Ge-H bond oxidation by H2O2 in water (SiGe cluster model Ge(SiH3)2(OH)-H), 1 M etchant, +3 explicit H2O, multi-step oxidation by r²SCAN-D4/SMD//B3LYP-D4 (remark: this method missed its lab check; the change with temperature is unreliable; ωB97M-V's barriers for Ge and SiGe are far above those from measured etch rates) -> log10 of the Eyring rate constant per bond (s⁻¹) at 80 °C and 1 M etchant -5.4
aqueous oxidation of the Si-Sb bond of SiH2(OH)-SbH2 (a cluster model of antimony-doped silicon) by H2O2 with NH3, +3 explicit H2O, [preassociated etchant] = 1 M, stepwise oxidation by ωB97M-V/C-PCM//B3LYP-D4 (remark: this method missed its lab check; the change with temperature is unreliable) -> log10 of the Eyring rate constant per bond (s⁻¹) at 80 °C and 1 M preassociated etchant 2.7
the aqueous cleavage of the Zr-N bond of ZrF3-NHZr(OH)3 (a cluster model of the oxidised surface of a nitride of Zr) by HF with H3O⁺, 3 further explicit waters, etchant at 1 mol/L, its parts already together, a path on which the metal first binds the new group by r²SCAN-D4/SMD//B3LYP-D4 (remark: this method missed its lab check; the change with temperature is unreliable; the metal has fewer neighbors than in many solids, so may react far more easily than its film; the metal may hold too few waters; ωB97M-V's barriers on metals are below measured ones; forms with a further bridge, which can be much lower, were left out) -> log10 of the Eyring rate constant per bond (s⁻¹) at 80 °C and 1 M preassociated etchant 6.2
aqueous cleavage of the Ge-Ge bond of Ge(OGeH3)3-GeH3 (a cluster model of germanium under its native oxide) by HF, explicit solvation by 3 further H2O, 1 mol dm⁻³ etchant, by an associative mechanism by LC-ωPBE-D3(BJ)/SMD//B3LYP-D4 (remark: this method missed its lab check; the change with temperature is unreliable; ωB97M-V's barriers for Ge and SiGe are far above those from measured etch rates) -> log10 of the Eyring rate constant per bond (s⁻¹) at 80 °C and 1 M etchant -14.0
HF-mediated Si–Ge bond scission in the SiGe model cluster SiH2(GeH3)-GeH3 in water, explicit solvation by 4 further H2O, 1 mol dm⁻³ etchant, by an associative mechanism by ωB97M-V/C-PCM//B3LYP-D4 (remark: this method missed its lab check; the change with temperature is unreliable; a structure keeps a stray imaginary mode; ωB97M-V's barriers for Ge and SiGe are far above those from measured etch rates) -> log10 of the Eyring rate constant per bond (s⁻¹) at 80 °C and 1 M etchant -4.7
aqueous cleavage of the Sn-O bond of Sn(CH3)(OH)2-OSn(OH)2CH3 (a cluster model of a tin-oxo resist) by HF with H3O⁺, via initial addition of the incoming ligand to the metal, 1 M etchant as a preformed complex, 3 added explicit waters by ωB97M-V/C-PCM//B3LYP-D4 (remark: this method missed its lab check; the change with temperature is unreliable; the metal has fewer neighbors than in many solids, so may react far more easily than its film; the metal may hold too few waters; ωB97M-V's barriers on metals are below measured ones; forms with a further bridge, which can be much lower, were left out) -> log10 of the Eyring rate constant per bond (s⁻¹) at 80 °C and 1 M preassociated etchant 7.5
Si–Ge bond oxidation in SiH(GeH3)(OH)-GeH3 (SiGe cluster model) by aqueous H2SO5, +3 explicit H2O, [preassociated etchant] = 1 M, stepwise oxidation by ωB97M-V/C-PCM//B3LYP-D4 (remark: this method missed its lab check; the change with temperature is unreliable; probably too high, as this functional overestimates saddles with a long O-O bond; ωB97M-V's barriers for Ge and SiGe are far above those from measured etch rates) -> log10 of the Eyring rate constant per bond (s⁻¹) at 80 °C and 1 M preassociated etchant -3.9, log10 of the Eyring rate constant per bond (s⁻¹) at 130 °C and 1 M preassociated etchant -2.9
aqueous-phase oxidation of the Si-Si bond of SiH3-SiH3 (Si cluster model) by H2SO5, 1 mol dm⁻³ preassociated etchant, 3 further water molecules treated explicitly, oxidation in one elementary step by ωB97M-V/C-PCM//B3LYP-D4 (remark: this method missed its lab check; the change with temperature is unreliable; another saddle is lower in this method) -> log10 of the Eyring rate constant per bond (s⁻¹) at 80 °C and 1 M preassociated etchant -11.1, log10 of the Eyring rate constant per bond (s⁻¹) at 130 °C and 1 M preassociated etchant -9.1
aqueous cleavage of the Si-N bond of Si(OPO(OH)2)(OH)2-NHSiH3 (a cluster model of nitride in phosphoric acid) by H3PO4 with H3O⁺, with 3 extra water molecules treated explicitly, 1 mol L⁻¹ preassembled etchant, via an associative pathway by r²SCAN-D4/SMD//B3LYP-D4 (remark: this method missed its lab check; the change with temperature is unreliable; ωB97M-V's Si-N barriers are far below those from measured etch rates) -> log10 of the Eyring rate constant per bond (s⁻¹) at 80 °C and 1 M preassociated etchant 9.1, log10 of the Eyring rate constant per bond (s⁻¹) at 160 °C and 1 M preassociated etchant 8.6
GeH2(GeH3)-GeH3 + HF reaction in water (Ge-Ge cleavage, Ge cluster model), microsolvated by 6 additional H2O, c(etchant) = 1 mol/L, direct path without an adduct by ωB97M-V/C-PCM//B3LYP-D4 (remark: this method missed its lab check; the change with temperature is unreliable; ωB97M-V's barriers for Ge and SiGe are far above those from measured etch rates) -> log10 of the Eyring rate constant per bond (s⁻¹) at 80 °C and 1 M etchant -13.1
the aqueous cleavage of the Si-C bond of SiF3-CH2Cl (a cluster model of a low-k film, as made or after a plasma) by HF2⁻, 3 further explicit waters, etchant at 1 mol/L, associative path by ωB97M-V/C-PCM//B3LYP-D4 (remark: this method missed its lab check; the change with temperature is unreliable) -> log10 of the Eyring rate constant per bond (s⁻¹) at 80 °C and 1 M etchant 0.1
HF2⁻-induced Si–Si cleavage of SiH2(SiH3)-SiH3 in water (cluster model for Si), explicit solvation by 2 further H2O, 1 mol dm⁻³ etchant, by an associative mechanism by ωB97M-V/C-PCM//B3LYP-D4 (remark: this method missed its lab check; the change with temperature is unreliable) -> log10 of the Eyring rate constant per bond (s⁻¹) at 80 °C and 1 M etchant -2.6